Computed values

PBEsol ΔSCF on r2SCAN+rVV10 geometries predicts that a surface Ta atom (bonded to 5 N, and to Br of the adsorbate; 0.5 Å below the adsorbate-free surface's top heavy atom; one of 2 alike) beside reacted Br2 (split into 2 × Br (on Ta)) on distorted form of the adsorbate-free c-TaN(100) surface (at a coverage of 0.65/nm²) (remark: its lab check passed, but had no case like this; the thin slab distorts; the surface is metastable, as it has a lower form; the slab is probably too thin, so it may be 0.4 eV off; other products may be lower) has a Ta 4f7/2 binding energy shift relative to the substrate peak of -0.09 eV.
r2SCAN ΔSCF on r2SCAN+rVV10 geometries gives a surface Ta atom (bonded to 5 O, and to Cl of the adsorbate; 1.9 Å below the adsorbate-free surface's top heavy atom) beside reacted HCl (split into Cl (on Ta) and H (on O)) on amorphous Ta₂O₅ bearing 4.7 OH groups per square nanometer (at a coverage of 0.79/nm²) (remark: its lab check passed, but had no case like this; one small patch, and a learned potential made the glass; the surface is metastable, as it has a lower form; other products may be lower; less sure for a transition metal in a compound) a Ta 4f7/2 binding energy shift relative to the substrate peak of 0.04 eV, a ΔBE_initial(Ta 4f7/2) vs. substrate peak of -0.08 eV and a final-state component of the Ta 4f7/2 CLS (referenced to the substrate line) of 0.12 eV.
PBEsol ΔSCF on r2SCAN+rVV10 geometries predicts that a Ta atom (bonded to 5 N, and to O of the surface) of intact adsorbed Ta(NMe2)5 on amorphous Al₂O₃ bearing 7.2 OH groups per square nanometer (at a coverage of 0.45/nm²) (remark: not checked against measurements; one small patch, and a learned potential made the glass; the surface is metastable, as it has a lower form; partly dissociated, with a bond stretched by over 18%; at best metastable, as a reacted form is lower; a bond of the surface opens; less sure for a transition metal in a compound) has a Ta 4f7/2 CLS relative to Ta with 5 N neighbors in gaseous Ta(N(CH3)2)5 of -0.01 eV.